monoclinic PtPdSe2S2 (Pc), freestanding sheet, 2 layers by HSE06@PBE => electron affinity 4.0 eV
orthorhombic HfPtS2Se2 (Imm2), (110)-oriented surface, 5.3 Å film by BLYP => electron affinity 5.0 eV
trigonal Pb2SnS2Se (P3m1), (11-20)-oriented surface, 4.3 Å film by WC => electron affinity 3.1 eV
Sn2S3Se, freestanding sheet by DFT-PBEsol => electron affinity 5.3 eV